DFT results

crystal; space group; theory; result
YPdAl3; Pnma; r2SCAN meta-GGA; "mean Bader charge (Y) 1.52 e; mean Bader charge (Pd) -3.71 e; mean Bader charge (Al) 0.73 e"
S₇Tb₅; C2/m; r2SCAN meta-GGA; "mean Bader charge (Tb) 1.91 e; mean Bader charge (S) -1.36 e"
Fe₆NbP₄; P6̄m2; r2SCAN meta-GGA; "mean Bader charge (Nb) 1.37 e; mean Bader charge (Fe) 0.35 e; mean Bader charge (P) -0.87 e"
La₄PSiTe₂; P2/m; r²SCAN+rVV10; "mean Bader charge (La) 1.59 e; mean Bader charge (Si) -1.91 e; mean Bader charge (P) -1.82 e; mean Bader charge (Te) -1.32 e"
B₂Fe₄Hf; P4₂/mnm; r2SCAN meta-GGA; "mean Bader charge (Hf) 1.71 e; mean Bader charge (Fe) 0.06 e; mean Bader charge (B) -0.97 e"
Cl₄Na₂Sr; Cmcm; r²SCAN+rVV10; "mean Bader charge (Na) 0.88 e; mean Bader charge (Sr) 1.64 e; mean Bader charge (Cl) -0.85 e"
KNiUS4; P21/m; r2SCAN meta-GGA; "mean Bader charge (K) 0.84 e; mean Bader charge (Ni) 0.61 e; mean Bader charge (U) 2.13 e; mean Bader charge (S) -0.90 e"
Na₂O₇W₂; Cmce; r2SCAN meta-GGA; "mean Bader charge (Na) 0.90 e; mean Bader charge (W) 3.00 e; mean Bader charge (O) -1.12 e"
Cd₂HgTe₃; Cc; r²SCAN+rVV10; "mean Bader charge (Hg) 0.19 e; mean Bader charge (Cd) 0.60 e; mean Bader charge (Te) -0.46 e"
Cu₂GdO₈RuSr₂; P4/mmm; r²SCAN+U; "mean Bader charge (Sr) 1.65 e; mean Bader charge (Gd) 2.14 e; mean Bader charge (Cu) 1.12 e; mean Bader charge (Ru) 2.15 e; mean Bader charge (O) -1.23 e"
C₅Nb₆; P3₁12; r2SCAN meta-GGA; "mean Bader charge (Nb) 1.56 e; mean Bader charge (C) -1.88 e"
Ag2(NH3)(N5)2; P21/c; r2SCAN meta-GGA; "mean Bader charge (Ag) 0.64 e; mean Bader charge (N) -0.24 e; mean Bader charge (H) 0.45 e"
LaRu₃Si₂; P6/mmm; r2SCAN meta-GGA; "mean Bader charge (La) 1.53 e; mean Bader charge (Ru) -0.90 e; mean Bader charge (Si) 0.59 e"
Cl₆InMn₂Tl; C2/c; r²SCAN+U+rVV10; "mean Bader charge (Tl) 0.76 e; mean Bader charge (Mn) 1.42 e; mean Bader charge (In) 0.80 e; mean Bader charge (Cl) -0.74 e"
PbSnTe2; R3m; r²SCAN+rVV10; "mean Bader charge (Pb) 0.67 e; mean Bader charge (Sn) 0.70 e; mean Bader charge (Te) -0.69 e"
Cl₁₈K₂Zr₇; P1̄; r²SCAN+rVV10; "mean Bader charge (K) 0.91 e; mean Bader charge (Zr) 1.57 e; mean Bader charge (Cl) -0.71 e"